the (010) orthorhombic NbRhNi surface (Amm2, no. 38) (7.2 Å thick film) was studied in r2SCAN+rVV10, where its density of states within about 0.2 eV of the Fermi energy equals 0.920 states/eV per atom.

Within LDA, the (110) tetragonal Sc₂HfIn surface (P4/mmm, no. 123) (9.2 Å thick film) is found to have a density of states within about 0.2 eV of the Fermi energy of 1.208 states/eV per atom.

the (112̄0) rhombohedral Pt₂NiAg surface (R3̄m, no. 166) (5.5 Å thick film) was studied in HSE06, where its density of states within about 0.2 eV of the Fermi energy equals 0.217 states/eV per atom, its spin polarisation in the vicinity of the Fermi level equals -21.54 % and its largest local magnetic moment (spin contribution) equals 1.476 Bohr magnetons.

Within r2SCAN+SOC, the (100) orthorhombic TaIr₅ surface (Cmmm, no. 65) (3.9 Å thick film) is found to have a density of states within about 0.2 eV of the Fermi energy of 1.341 states/eV per atom.

Within HSE06, a (001) film of YPt₄Ge (thickness ≈ 14 Å, indices referred to the ordered cell, Lu substituted for the outermost Y) is found to have a density of states within about 0.2 eV of the Fermi energy of 0.284 states/eV per atom.

Within MVS, the (110) tetragonal Mg₄Ag₅Sn surface (P4/mmm, no. 123) (7.2 Å thick film) is found to have a density of states within about 0.2 eV of the Fermi energy of 0.382 states/eV per atom.

Within LDA, the (100) surface of MoRh4Pt4 (I4/mmm) (16.3 Å film) is found to have a density of states within about 0.2 eV of the Fermi energy of 1.209 states/eV per atom.

the (110) tetragonal Nb₂RhCo surface (P4/mmm, no. 123) (4.0 Å thick film) was studied in r2SCAN+rVV10, where its density of states within about 0.2 eV of the Fermi energy equals 1.411 states/eV per atom.

The (010) surface of Y2PdGe (P21/m) (12.8 Å film) was studied in r2SCAN, where its density of states within about 0.2 eV of the Fermi energy equals 0.324 states/eV per atom.

A (010) film of InPd₄Sb₃ (thickness ≈ 11 Å, indices referred to the ordered cell, Bi substituted for the outermost Sb) was studied in mBEEF (remark: doubtful), where its density of states within about 0.2 eV of the Fermi energy equals 0.496 states/eV per atom.

Within optB88-vdW, a (11-20) film of ScInAl (thickness ~14 Å, Mg replacing the outermost Al atoms) is found to have a density of states within about 0.2 eV of the Fermi energy of 0.603 states/eV per atom.

Within r2SCAN+SOC, the (100) monoclinic Ca₂Pd₂Bi surface (C2/c, no. 15) (19.4 Å thick film) is found to have a density of states within about 0.2 eV of the Fermi energy of 0.296 states/eV per atom.

orthorhombic Sr₂IrGe (Amm2, no. 38) was studied in r2SCAN+SOC, where its density of states within about 0.2 eV of the Fermi energy equals 0.509 states/eV per atom and its average electron speed at the Fermi level equals 4.235 10⁵ m/s.

Within PBEsol, the (110) tetragonal La₅Ag₄Cu surface (P4/mmm, no. 123) (7.8 Å thick film) is found to have a density of states within about 0.2 eV of the Fermi energy of 1.221 states/eV per atom.

tetragonal Y₂NBi (P4/nmm, no. 129) was studied in WC, where its density of states within about 0.2 eV of the Fermi energy equals 0.111 states/eV per atom.

the (010) orthorhombic VCr₅ surface (Cmmm, no. 65) (12.0 Å thick film) was studied in HSE06, where its density of states within about 0.2 eV of the Fermi energy equals 0.498 states/eV per atom.

The (11-20) surface of CuTiGe (P63mc) (8.1 Å film) was studied in r2SCAN, where its density of states within about 0.2 eV of the Fermi energy equals 0.682 states/eV per atom.

The (110) surface of Ca2MgAu (P4/mmm) (5.1 Å film) was studied in SG4 (remark: doubtful), where its density of states within about 0.2 eV of the Fermi energy equals 0.910 states/eV per atom.

Within LDA, the (110) cubic double perovskite Ba₂YMoO₆ surface (8.8 Å thick film) is found to have a density of states within about 0.2 eV of the Fermi energy of 0.419 states/eV per atom.

Co3PdNi2 (P4/mmm) was studied in HSE06, where its density of states within about 0.2 eV of the Fermi energy equals 0.506 states/eV per atom, its spin polarisation in the vicinity of the Fermi level equals -58.23 % and its largest local magnetic moment (spin contribution) equals 2.184 Bohr magnetons.

tetragonal Sc₂Cu₂Bi (P4/mbm, no. 127) was studied in HISS, where its density of states within about 0.2 eV of the Fermi energy equals 0.229 states/eV per atom.

the (001) monoclinic Pt₂Pd₅ surface (C2/m, no. 12) (12.2 Å thick film) was studied in WC, where its density of states within about 0.2 eV of the Fermi energy equals 1.981 states/eV per atom.

the (100) tetragonal BaMnFeAs₂ surface (I4̄m2, no. 119) (3.9 Å thick film) was studied in PBEsol, where its density of states within about 0.2 eV of the Fermi energy equals 0.669 states/eV per atom, its spin polarisation in the vicinity of the Fermi level equals -36.93 % and its largest local magnetic moment (spin contribution) equals 3.233 Bohr magnetons.

the (110) tetragonal Nb₂Ru₃Al surface (P4/mmm, no. 123) (4.4 Å thick film) was studied in r2SCAN+D3(BJ)+SOC, where its density of states within about 0.2 eV of the Fermi energy equals 0.790 states/eV per atom.